Simulation summary

1. Mg3Pd2Ga7 [C2/c, No. 15]: DFT-r2SCAN Pd-site Vzz -2.28 ×10²¹ V/m², electric field gradient asymmetry η at the palladium nucleus 0.15, abs(CQ) for Pd 36.4 MHz, position of the highest-frequency peak in the palladium NQR spectrum 10.9 MHz
2. NaAgHfF6 [P-31c, No. 163]: DFT-r2SCAN Hf-site Vzz 11.5 ×10²¹ V/m², electric field gradient asymmetry η at the hafnium nucleus 0.00, abs(CQ) for Hf 933 MHz, position of the highest-frequency peak in the hafnium NQR spectrum 200 MHz, F-site Vzz 3.58 ×10²¹ V/m², electric field gradient asymmetry η at the fluorine nucleus 0.58